Ba(O2)F (Cm) by r²SCAN -> B_0 30 GPa
C9H10CeNO12 (P-1) by r²SCAN+rVV10 -> Ce 4f orbital occupancy per atom 1.1, mean energy of the filled cerium 4f states measured from the valence band edge -0.30 eV, C 2p orbital occupancy per atom 1.9, mean energy of the filled carbon 2p states measured from the valence band edge -7.41 eV, O 2p orbital occupancy per atom 4.7, mean energy of the filled oxygen 2p states measured from the valence band edge -6.01 eV
ScMgZnSn (Pmmm) by r²SCAN -> calculated energy gap 0.00 eV
PdPtS2 (Pmmm) by r²SCAN -> average net Bader charge per Pd atom 0.39 e, average net Bader charge per Pt atom 0.32 e, average net Bader charge per S atom -0.36 e
Na2WF7 (C2/c) by r²SCAN+U -> heat of formation -2.93 eV per atom
CsRbB2Br8 (P-3) by r²SCAN+rVV10 -> electron band mass 0.53 mₑ
V5Ru6Ir (Immm) by r²SCAN -> reflectance (λ = 450 nm) 68 %, reflectance (λ = 550 nm) 65 %, reflectance (λ = 633 nm) 65 %, reflectance (λ = 650 nm) 65 %
Cs2Na3TlO4 (P2_1/c) by r²SCAN -> stiffness matrix element C44 17.8 GPa, stiffness matrix element C55 15.5 GPa, stiffness matrix element C66 19.4 GPa, stiffness matrix element C15 -0.2 GPa, stiffness matrix element C25 1.6 GPa, stiffness matrix element C35 -5.6 GPa